DFT results

At the AM05 level, the neutral Te vacancy in tetragonal Na4Ag4SeSTe2 (space group I4mm, tetragonal) (24-atom cell, from the pure elements) (remark: doubtful: it includes the strain energy of another functional's geometry) shows a formation energy of 2.12 eV.

At the DFT (PBEsol) level, the neutral Lu vacancy in tetragonal LuCu5 (space group I-4m2, tetragonal) (under -2% of biaxial strain in the (001) plane, 24-atom cell, Cu-rich) shows a formation energy of 2.45 eV.

At the PBE+D3(BJ) level, neutral Li at an interstitial site in rhombohedral carborundum (SiC) (space group R3m, rhombohedral) (under +2% of biaxial strain in the (111) plane, 54-atom cell, C-rich) (remark: doubtful: it includes the strain energy of another functional's geometry) shows a formation energy of 1.14 eV.

According to SevenNet-l3i5 (machine-learned potential), neutral antisite In on the Sb sublattice (next to 3 Al and 1 In) in monoclinic In2GaAl2Sb5 (space group Cm, monoclinic) (30-atom cell, from the pure elements) has a formation energy of 1.14 eV.

At the DFT (PBEsol) level, the neutral Na vacancy (site 1 of 2) in triclinic Na2H6SeSO10 (space group P1, triclinic) (40-atom cell, from the pure elements) shows a formation energy of 5.79 eV.

At the BLYP level, the neutral Ta vacancy in rhombohedral NaTaN2 (space group R-3m, rhombohedral) (28-atom cell, from the pure elements) (remark: doubtful: it includes the strain energy of another functional's geometry) shows a formation energy of 10.36 eV.

At the MACE-MPA-0 (machine-learned potential) level, the neutral Se vacancy (site 3 of 3) in triclinic Mo2SSe3 (space group P-1, triclinic) (24-atom cell, from the pure elements) (remark: doubtful: it includes the strain energy of another functional's geometry) shows a formation energy of 2.29 eV.

At the PBE+D3(BJ) level, a neutral Rb interstitial in rhombohedral RbLuOS (space group R3m, rhombohedral) (28-atom cell, from the pure elements) (remark: doubtful: it includes the strain energy of another functional's geometry) shows a formation energy of 4.29 eV.

At the PET-OMat-S (machine-learned potential) level, neutral antisite Te on the S sublattice in a sheet of Ge2TeSSe2 (36-atom cell, from the pure elements) shows a formation energy of 0.20 eV.

At the optB88-vdW level, neutral antisite C on the Si sublattice in tetragonal Si2GeC (space group P-4m2, tetragonal) (32-atom cell, from the pure elements) (remark: doubtful: it includes the strain energy of another functional's geometry) shows a formation energy of 2.33 eV.

According to DFT (PBEsol), the neutral O vacancy (site 2 of 3) in orthorhombic SnSi3O8 (space group Immm, orthorhombic) (48-atom cell, from the pure elements) has a formation energy of 6.36 eV.

According to DFT (PBEsol), the neutral B vacancy in trigonal Ti4BNS2 (space group P-3m1, trigonal) (32-atom cell, from the pure elements) has a formation energy of 1.76 eV.